When SnCl4 adsorbed on dimerized Si(100)-(2×1) surface saturated with one H atom per dimer atom (1.18 nm² cell) is calculated with r2SCAN+rVV10, the shortest distance from the molecule's Sn to the surface's H is 3.02 Å.